Computed values

Pd₅Ag₂Te (I4mm), +1.2% uniaxial strain parallel to [001]; r2SCAN meta-GGA; electronic DOS in a window of about ±0.2 eV centered on the Fermi energy 0.406 states/eV per atom; energy relative to the unstrained structure 0.522 meV per atom; σ_uniaxial (tensile > 0) 0.741 GPa
Ga₄N₃P (R3m); MN15-L; electronic DOS in a window of about ±0.2 eV centered on the Fermi energy 0.047 states/eV per atom
Ba₂PtNiS₆ (Fm3̄m); DFT (PBEsol); electronic DOS in a window of about ±0.2 eV centered on the Fermi energy 1.099 states/eV per atom
TiPd₂Ag₄ (C2/m); DFT-LDA; electronic DOS in a window of about ±0.2 eV centered on the Fermi energy 0.483 states/eV per atom